Calculated properties

| Formula | Case | Functional | Remark | Isotropic ²⁹Si hyperfine coupling a [MHz] | Axial ²⁹Si hyperfine coupling b (A∥ = a + 2b) [MHz] |
|---|---|---|---|---|---|
| Si | carbon–carbon defect pair (Cᵢ–C_{Si}), charge 0, spin 1, about D2d symmetry, nucleus: Si with 4 Si at 2.35 Å, 5.49 Å from the atom with the most spin, mean of 8 alike | HSE | the isotropic part lacks core polarization | -6.31 | -0.60 |